Calculated properties

compound  space group  functional  remark  ΔE<sub>f</sub> [eV atom⁻¹]
BaGe2Te3  P-3m1  SCAN  doubtful: it includes the strain energy of another functional's geometry  -0.57
GeMnSe4  C2/m  optPBE-vdW  -  -0.31
AgAuGa<sub>2</sub>S<sub>4</sub>  P222<sub>1</sub>, orthorhombic  r²SCAN  doubtful: it includes the strain energy of another functional's geometry  -0.54
Sr<sub>2</sub>NiCuAs<sub>2</sub>  P-6m2, hexagonal  DFT-LDA  -  -0.79
Hg<sub>3</sub>GeS<sub>2</sub>Se<sub>2</sub>  Cmmm, orthorhombic  PET-OMat-S (machine-learned potential)  -  -0.05
Rh<sub>4</sub>Ni<sub>3</sub>  Cm, monoclinic  r²SCAN  -  0.03
MnFe<sub>4</sub>Co<sub>2</sub>Pd  I4/mmm, tetragonal  GGA-PBEsol  -  0.12
Ti<sub>4</sub>PbSb  P-6m2, hexagonal  optB88-vdW  doubtful: it includes the strain energy of another functional's geometry  -0.16